* wurtzite ZnO with Sn on 4.17% of the cation sites and compensating vacancies on 4.17% of the cation sites, stress-free, one quasi-random Zn44Sn2O48 cell: DFT-r2SCAN (remark: not checked against measurements) ε_⊥^S (static, E ⊥ c) 9.04, clamped static relative permittivity along the c axis 12.22